Calculated properties

At the MACE-MPA-0+D3(BJ) (machine-learned potential) level, H_{i} (q = 0) in ordered In0.5Ga1.5BP3 (P3m1, No. 156) (36-atom cell, from the pure elements) shows an energy of formation of -0.26 eV.

At the WC level, V_{Hf} (q = 0) in ordered Hf0.5Zr0.5N (P-3m1, No. 164) (32-atom cell, from the pure elements) (remark: doubtful: it includes the strain energy of another functional's geometry) shows an energy of formation of 4.42 eV.